Q: What does DFT-LDA give for LaCuAl5 (space group P4/mmm)?
A: The mean density of states in a window of roughly ±0.2 eV centred on E_F is 0.376 states/eV per atom.